First-principles data

[rVV10] Ba2As3P3 (No. 8) (remark: doubtful: it includes the strain energy of another functional's geometry): formation energy referenced to the C2/m phases of BaP3 and BaAs3 = 40.13 meV/atom